Simulation summary

| crystal | case | method | remark | log10 kb (s⁻¹ per site, unit coverages) at 300 °C |
|---|---|---|---|---|
| reaction Mo(PhEt)2* → Mo(cyclo[C(CHCH3)CHCHCHCHCH])(PhEt)* + H* on Mo(110) precovered with 9.1 O per nm² | 1.75 nm² cell, PhEt: ethylbenzene | harmonic transition-state theory on optB88-vdW//rev-vdW-DF2 | the same calculation in rev-vdW-DF2 missed its lab check on clean surfaces' barriers | -6.3 |